Calculated properties

compound & functional & remark & E_form [eV] \\
\hline
three-coordinated O vacancy next to Ti and Sc dopants in HfO₂ (Δμ(O) = −1.7 eV) & VASP (HSE06 single points, Freysoldt) & Fermi level 2 eV below the conduction edge & 2.64 \\